| Compound | Space group | Method | Reflectance at a wavelength of 450 nm [%] | Reflectance at a wavelength of 550 nm [%] | Reflectance at a wavelength of 633 nm [%] | Reflectance at a wavelength of 650 nm [%] |
|---|---|---|---|---|---|---|
| MgPt2AuO6 | Cmmm | r²SCAN | 31 | 27 | 23 | 22 |